DFT results

PuRh2Si2 (space group I4/mmm), +1% biaxial strain in the (100) plane / r²SCAN (remark: not the ground state) / V/N: 17 Å3/atom